Compound	Case	Method	Remark	Stable charge q (EF at the ML WSe2 VBM) [e]	Stable charge state with the Fermi level at the conduction band minimum of monolayer WSe2 [e]
vacant O site near the amorphous Al2O3/monolayer WSe2 interface	a-Al2O3 side, 2.1 Å from interface 2, site with 3 Al nearest neighbors	HSE06+D3(BJ)	one site in one model; shallow levels aren't counted; a lower structure may be missing	2	0.00